Calculated properties

LDA predicts that a neutral bismuth vacancy (site 1 of 2) in Ni3Bi2Se2 (C2/m, No. 12) (28-atom supercell, referenced to the pure elements) (remark: doubtful: it includes the strain energy of another functional's geometry) has a formation energy E_f of 1.31 eV. HSE06 gives a neutral indium vacancy in Ca3Mg3In2 (P-62m, No. 189) (24-atom supercell, referenced to the pure elements) (remark: doubtful: it includes the strain energy of another functional's geometry) a formation energy E_f of 1.25 eV. BEEF-vdW predicts that a neutral fluorine vacancy (2-fold site) in Ra2MgF6 (I4/mmm, No. 139) (45-atom supercell, referenced to the pure elements) (remark: doubtful: it includes the strain energy of another functional's geometry) has a formation energy E_f of 6.82 eV. LDA gives a neutral indium antisite on the lanthanum site in CaLa2InO (P4/mmm, No. 123) (30-atom supercell, referenced to the pure elements) (remark: doubtful: it includes the strain energy of another functional's geometry) a formation energy E_f of 1.67 eV. PET-MAD-S 1.6 (machine-learned potential) gives a neutral indium vacancy (site 2 of 2) in ordered In1.5Al0.5NP (Pmm2, No. 25) (32-atom supercell, referenced to the pure elements) a formation energy E_f of 4.41 eV. r2SCAN gives a neutral Yb vacancy in YbCu2 (P63/mmc) (36-atom cell, Yb-rich) a formation energy E_f of 1.18 eV. BEEF-vdW predicts that a neutral palladium vacancy in Ca3Pd2Ag7 (C2/m, No. 12) (36-atom supercell, referenced to the pure elements) (remark: doubtful: it includes the strain energy of another functional's geometry) has a formation energy E_f of 0.82 eV. r2SCAN predicts that a neutral silicon antisite on the germanium site in GeSi5 (P-6m2, No. 187) (supercell size: 48 atoms, chemical potential limit: Si-rich) has a formation energy E_f of 0.13 eV. PET-OMat-S (machine-learned potential) predicts that a neutral barium vacancy in BaGa2O4 (Ama2, No. 40) (42-atom supercell, referenced to the pure elements) has a formation energy E_f of 8.66 eV. HSE06 predicts that neutral oxygen at an interstitial site in Sc3Ga (Pm-3m, No. 221) (supercell size: 32 atoms, chemical potential limit: Sc-rich) (remark: doubtful: it includes the strain energy of another functional's geometry) has a formation energy E_f of -6.62 eV. LDA predicts that a neutral ruthenium antisite on the hafnium site (13-fold site) in Hf6RuAl2 (P-62m, No. 189) (27-atom supercell, referenced to the pure elements) (remark: doubtful: it includes the strain energy of another functional's geometry) has a formation energy E_f of 0.78 eV. r2SCAN gives neutral oxygen at an interstitial site in elpasolite Cs2NaInBr6 (30-atom supercell, referenced to the pure elements) a formation energy E_f of 0.54 eV. PET-OMAD-S (machine-learned potential) gives a neutral Nb vacancy (site 1 of 5) in Nb12PtSn3 (Pmmm) (32-atom cell, from the pure elements) a formation energy E_f of 2.32 eV. HSE06 predicts that a neutral Fe vacancy in Mn3FeSi4 (R3) (32-atom cell, from the pure elements) (remark: doubtful: it includes the strain energy of another functional's geometry) has a formation energy E_f of 1.33 eV. r2SCAN gives a neutral tin antisite on the tellurium site (3-fold site) in SnSTe (R3m, No. 160) (24-atom supercell, referenced to the pure elements) a formation energy E_f of 0.28 eV. MACE-MPA-0 (machine-learned potential) predicts that a neutral O interstitial in ZnGeN2 (I-42d) (32-atom cell, from the pure elements) has a formation energy E_f of 1.77 eV.